First-principles data

tetragonal Fe2Pd9In (space group P4/mmm); r²SCAN; cell volume per atom: 14.9 Å3/atom
rhombohedral Mg2CdPuO6 (space group R3); r2SCAN+U; cell volume per atom: 12.2 Å3/atom